Calculated properties

Compound  Symmetry  Case  Method  Remark  Result  experiment
rutile SnO2  -  Cd_{Sn}  r2SCAN with HSE06 band edges  the host's gap may be too narrow  transition level ε(2−/−) measured from the VBM 1.79 eV; transition level ε(2−/−) measured down from the CBM 1.06 eV  -
amorphous In2O3  -  O atom (bonded to 3 In; 2.77 Å from the defect) at interstitial H (charge -1; as H on metal; nearest metals In at 1.9 Å, In at 2.0 Å, In at 2.8 Å, In at 3.0 Å and In at 3.3 Å)  r²SCAN  not checked against measurements; a learned potential made the glass; usually not the lowest form at this charge; without the cell's charged background, about 0.2 eV higher per unit of positive charge; with the core hole its sign may differ  initial-state O 1s core-level binding energy shift relative to the O average in the defect-free film -0.37 eV; initial-state O 1s core-level shift (CLS) from the same atom's binding energy in the pristine structure -0.24 eV  -
amorphous In-Ga oxide (In:Ga = 1:2)  -  Ga atom (with a share of the trapped electrons; neighbours O at 1.88, 1.90 and 1.92 Å; nearest metal In at 2.60 Å; 2.47 Å from the defect) at interstitial H (charge -1; as a hydroxyl; nearest metals Ga at 2.5 Å, Ga at 2.6 Å, In at 2.8 Å, In at 3.0 Å and In at 3.1 Å)  r²SCAN  such values missed their lab check; a learned potential made the glass; metals trap two of the electrons, and in HSE06 such forms are almost never as stable as charge +1; includes a lasting rearrangement of the glass; the sign means little, as η is near 1  C_Q(⁷¹Ga) 17.1 MHz; η_Q 0.90  -
β-Si3N4(0001) (OH: 6.0 nm⁻², NH: 6.0 nm⁻²)  -  etch step (*N)2Si(OH)2 + H2O(g) → (*N)Si(OH)3 + *NH (H2O breaking the Si-N back bond; once the site has reacted with 1 H2O; the site also has a dative bond to *NH2), in-plane cell area of 1.50 nm²  r2SCAN+rVV10  this method missed its lab check on barriers; a higher saddle may lie on the way; includes the relief of any strain from the step before; the surface is metastable, as it has a lower form  E_a (from the adsorbed state) 1.19 eV; TS energy relative to isolated reactants 0.43 eV  -
SiC  P63mc  wurtzite structure  r²SCAN  on a k-mesh that may miss the band edges  theoretical electronic band gap 2.65 eV  SiC (4H, P63mc): band gap 3.27 eV
monoclinic ZrO2:(N,Cl) (P21/c, N on 3.12% and Cl on 3.12% of anion sites)  -  fully relaxed Zr32O60N2Cl2 supercell  PBEsol  not checked against measurements  smallest of the three pseudocubic lattice parameters 5.163 Å; length of the middle pseudocubic axis 5.256 Å; maximum pseudocubic lattice parameter 5.291 Å  -
α-quartz SiO2  P3221, No. 154  Cr_{Si}  DD-RSH-CAM  less sure for a partly filled d or f shell; a charge may not be stable; the host's gap may be too wide; this method missed its lab check  transition level ε(4−/2−) measured from the VBM 10.77 eV; transition level ε(4−/2−) measured down from the CBM 0.20 eV  -
the reaction HCOOH* → HCOO* + H* on Ru(0001) precovered with 1.3 dmbd per nm²  -  1.59 nm² cell, dmbd: 2,3-dimethylbutadiene  r2SCAN+rVV10//rev-vdW-DF2  not checked against measurements  ΔE_rxn (species adsorbed separately) -1.30 eV  -